CuC2N3 (Cmcm), Pt substituting for Cu, 1 in 6 | r²SCAN+D3(BJ) (remark: doubtful: the moment doesn't fit the electron count, so bands are partly filled on this k-mesh) | net spin moment of the cell: 0.875 μB | largest spin moment on one atom: 0.351 μB
Mg2CdSe3 (Cc), As substituting for Se (site 3 of 3), 16.7% As | r²SCAN+D3(BJ) (remark: doubtful: the moment doesn't fit the electron count, so bands are partly filled on this k-mesh) | net spin moment of the cell: 0.875 μB | largest spin moment on one atom: 0.265 μB
HgMnCd2Te4 (Pmm2), Bi atom occupying a Mn lattice site, 1/4 substitution | Hartree-Fock | net spin moment of the cell: 4 μB | largest spin moment on one atom: 4.853 μB
BiYLi2Te4 (P2/m), neutral Y monovacancy, simulation box of 32 atoms | DFT-PBEsol (remark: doubtful) | net spin moment of the cell: 0.149 μB | largest spin moment on one atom: 0.012 μB
ZnSiO3 (R3m), N substituting for O (site 1 of 3), 4.76% N | PBEsol+SOC | net spin moment of the cell: 1 μB | largest spin moment on one atom: 0.491 μB | largest orbital moment on one atom, in size: 0.000 μB
CaIrO3-type magnesium metagermanate, In atom occupying a Ge lattice site, In doping level: 8.33% | DFT-r2SCAN | net spin moment of the cell: 1 μB | largest spin moment on one atom: 0.096 μB
ordered KTa0.5Nb0.5O3 (Cm), neutral K monovacancy (site 1 of 2), simulation box of 30 atoms | DFT-PBEsol (remark: doubtful) | net spin moment of the cell: 0.294 μB | largest spin moment on one atom: 0.021 μB
chalcopyrite copper indium sulfide, Te atom occupying an In lattice site, 1/8 substitution | PBEsol+D3(BJ) (remark: doubtful) | net spin moment of the cell: 0.255 μB | largest spin moment on one atom: 0.052 μB
PbCa2I6 (P-31m), neutral Ca monovacancy, simulation box of 27 atoms | rVV10 (remark: doubtful) | net spin moment of the cell: 0.361 μB | largest spin moment on one atom: 0.042 μB
3R-copper indium oxide, Mn atom occupying an In lattice site, 1/7 substitution | SCAN | net spin moment of the cell: 4 μB | largest spin moment on one atom: 3.954 μB
Zn5MgSe2Te4 (P3m1), neutral Mg antisite on the Se site (site 2 of 2), simulation box of 36 atoms | DFT-r2SCAN (remark: doubtful: the moment doesn't fit the electron count, so bands are partly filled on this k-mesh) | net spin moment of the cell: 1.778 μB | largest spin moment on one atom: 0.153 μB
MnKF2Cl2 (C2/m), neutral F monovacancy, simulation box of 24 atoms | DFT-PBEsol (remark: not the ground state) | net spin moment of the cell: 17 μB | largest spin moment on one atom: 3.965 μB
CaVO2 (C2/m), Ti substituting for V, 1 in 8 | DFT (LDA) (remark: doubtful: the moment doesn't fit the electron count, so bands are partly filled on this k-mesh) | net spin moment of the cell: 1.806 μB | largest spin moment on one atom: 2.064 μB
Tm2Ba3O5Cl2 (I4/mmm), neutral Ba monovacancy (12-fold site), simulation box of 24 atoms | OFR2 | net spin moment of the cell: 10 μB | largest spin moment on one atom: 2.002 μB
Fe2TiO5 (ferric titanate) (C2/c), Ni atom occupying a Fe lattice site, 1/8 substitution | DFT-r2SCAN | net spin moment of the cell: 2 μB | largest spin moment on one atom: 3.842 μB
In4GaN5 (R3m), neutral N vacancy (site 1 of 5), 30-atom cell | r²SCAN+D3(BJ) (remark: doubtful) | net spin moment of the cell: 0.294 μB | largest spin moment on one atom: 0.021 μB